Task: estimate the HSE06 hybrid DFT result for a pair made of a Li atom occupying a Ga lattice site and a Mn atom occupying a Ga lattice site in hexagonal gallium nitride (charge +1, spin 1/2, about Cs symmetry, nucleus: Mn with 4 N at 1.72 to 1.83 Å, part of the defect and with the most spin) (remark: transition-metal guests' couplings missed their lab check; the ground state is unsure; may not be the lowest state of this charge; may be spin-contaminated; the orbital term is left out, and may be large).
Answer: A_iso(⁵⁵Mn) -150 MHz and axial hyperfine constant b(⁵⁵Mn) (A∥ = A_iso + 2b) -40.6 MHz